[r2SCAN+rVV10] (Nd, Al) co-substituted perovskite CaTiO3 (4 Nd on Ca sites and 4 Al on Ti sites per 8 formula units), one quasi-random cell, stress-free, space group P1 (remark: not checked against measurements): average Ca–ligand bond length = 2.516 Å, minimum bond length around Ca = 2.360 Å, ECN of Ca = 8.5, Δr_max(Ca) from the ideal site = 0.24 Å, average Nd–ligand bond length = 2.538 Å, minimum bond length around Nd = 2.367 Å
[r2SCAN+rVV10] (0001) surface of β-Si3N4 bearing 6.0 NH2 and 6.0 NH per square nanometer, band of the rock of NH2 bonded to Si (4 modes per cell) at the reacting site before the step N-H* + Hf(MeCp)2Me(OMe) → N-Hf(MeCp)2(OMe)* + CH4, 1.5 nm² cell (remark: not checked against measurements): IR band intensity per simulation cell (electric field along the surface normal) = 8.8 km/mol
[DD-PBE0 on HSE06 geometries] aluminum nitride, Sc dopant on an Al site neighboring a N interstitial (Sc_Al–N_i), charge 0, spin 1/2, about Cs symmetry, nucleus: N with 4 Al at 1.87 to 1.90 Å, 2.74 Å from the atom with the most spin, mean of 2 alike (remark: the sign means little, as η is near 1): CQ(¹⁴N) = 0.30 MHz
[RPBE ΔSCF on r2SCAN+rVV10 geometries] bare W(110), surface W atom (bonded to 10 W, and to O of the adsorbate; 0.1 Å above the adsorbate-free surface's top heavy atom) beside intact adsorbed RuCpEt(CO)2, coverage 0.88 per nm² (remark: its lab check passed, but had no case like this): W 4f7/2 core-level binding energy relative to EF (calibrated against one experimental peak) = 31.41 eV, W 4f7/2 relative binding energy (substrate line set to zero) = 0.02 eV
[rev-vdW-DF2] SiH3SiH adsorbed on Ni/Si-terminated NiSi(010) (axes b < a < c) (remark: this method missed its lab check): formation energy referenced to gas-phase SiH4 and H2 = -1.66 eV
[HSE06] zircon-type hafnium silicate, N dopant on an O site neighboring a P dopant on a Si site (NO–PSi), charge +1, spin 1/2, about Cs symmetry, nucleus: N with 1 P at 1.63 Å and 2 Hf at 2.24 to 2.32 Å, part of the defect and with the most spin: ¹⁴N isotropic hyperfine coupling constant = 24.7 MHz, ¹⁴N dipolar HFCC A_dip (A∥ = A_iso + 2A_dip) = 38.7 MHz, CQ(¹⁴N) = 5.41 MHz, η_EFG = 0.73, N↑ − N↓ in the atom's Voronoi cell = 0.838 electrons, s-projected spin magnetization within the atom's PAW sphere = 0.019 electrons
[PBE0-D3(BJ)//ωB97X-D3(BJ)] gas-phase oxidative addition Ir(hfac)(CO)2 + SiH4 → IrH(SiH3)(hfac)(CO)2, hfac: hexafluoroacetylacetonate (remark: the same calculation in ωB97M-V missed its lab check on activation energies): 298 K activation enthalpy for the singlet channel measured from the separated-reactant asymptote = 45.0 kJ/mol
[optB88-vdW//rev-vdW-DF2] SiH2I2(ads) → SiHI2(ads) + H(ads) on TaSi2(10-12) (Si termination, I precoverage 6.5 nm⁻²), 1.53 nm² cell (remark: the same calculation in rev-vdW-DF2 missed its lab check on clean surfaces' barriers; the surface itself rearranges; an adsorbed state may be short-lived; it may split as it lands; the barrier may be far too high, as the path may not begin at the reactant's lowest pose; the search may have missed a lower arrangement of the layer; a lower path, on which other bonds change too, may exist): Ea from the adsorbed reactant = 2.32 eV